Simulation summary

Nb6HfBaK3Rb3O21 (P1)
functional: DFT-r2SCAN
density: 5.58 g/cm³

Zr2NH2 (P-3m1)
functional: DFT-r2SCAN
density: 6.43 g/cm³
energy above competing phases: 0 meV/atom
cohesive energy: 5.33 eV/atom
states at Fermi level: 0.33 per eV per atom